Computed values

When the aqueous cleavage of the Si-P bond of Si(OH)3-PH2 (a cluster model of phosphorus-doped silicon) by HF2⁻ (3 further explicit waters, etchant at 1 mol/L, associative path) is calculated with ωB97M-V/SMD//B3LYP-D4 (remark: this method missed its lab check), the Gibbs free energy of the reactant complex relative to the separated reactants at 25 °C is 8.2 kJ/mol, the Gibbs free energy of the first transition state (Si-F bond formation) relative to the separated reactants at 25 °C is 45.6 kJ/mol, the G(first intermediate, adduct) − G(separated reactants) at 25 °C is 33.4 kJ/mol, the ΔG(isolated reactants → transition state 2) for cleavage of the Si–P bond at 25 °C is 42.4 kJ/mol, the Gibbs free energy change at 25 °C from the separated reactants to the second intermediate, with the bond broken and a new group bonded to the central atom is 25.3 kJ/mol and the Gibbs free energy of TS3 (H transfer) relative to the separated reactants at 25 °C is 31.1 kJ/mol. We ran ωB97M-V/C-PCM//B3LYP-D4 on aqueous-phase Si–Cl bond breaking induced by the OH⁻ ion in Si(SiH3)3–Cl (model cluster for halogen-etched silicon) (4 further explicit waters, etchant at 1 mol/L, associative path) (remark: this method missed its lab check) and found that its Gibbs free energy of the reactant complex relative to the separated reactants at 25 °C is 23.9 kJ/mol, its Gibbs free energy change for forming the intermediate adduct from the separated reactants at 25 °C is 0.3 kJ/mol and its free energy of the product complex with respect to the isolated reactants at 25 °C is -84.7 kJ/mol. When the wet-etch step in which H3PO4 in water breaks the Hf-O bond of the HfO2 cluster model Hf(OH)3-OHf(OH)3 (6 further explicit waters, etchant at 1 mol/L, a path on which the metal first binds the new group) is calculated with PBE0-D3(BJ)/SMD//B3LYP-D4 (remark: this method missed its lab check; includes the metal's uptake of water; the metal may hold too few waters; forms with a further bridge, which can be much lower, were left out), the Gibbs free energy of the reactant complex relative to the separated reactants at 25 °C is -120.1 kJ/mol, the Gibbs free energy of the first transition state (Hf-O bond formation) relative to the separated reactants at 25 °C is -72.3 kJ/mol, the G(intermediate) − G(separated reactants) at 25 °C (bond intact, new non-aqua ligand on the metal) is -141.9 kJ/mol and the free energy of the product complex with respect to the isolated reactants at 25 °C is -130.3 kJ/mol. We ran LC-ωPBE-D3(BJ)/SMD//B3LYP-D4 on the aqueous cleavage of the Si-O bond of Si(OSiH3)(OH)2-OSiH3 (a cluster model of SiO2) by acid hydrolysis with H3O⁺ (1 further explicit water, etchant at 1 mol/L, associative path) (remark: this method missed its lab check; with so few waters the separated reactants lie too high, so the etchant seems too reactive) and found that its Gibbs free energy of the reactant complex relative to the separated reactants at 25 °C is 26.8 kJ/mol, its Gibbs free energy change for forming the intermediate adduct from the separated reactants at 25 °C is 76.7 kJ/mol, its Gibbs free energy of TS2 (Si–O bond cleavage with H transfer) relative to the separated reactants at 25 °C is 80.3 kJ/mol and its free energy of the product complex with respect to the isolated reactants at 25 °C is 53.3 kJ/mol.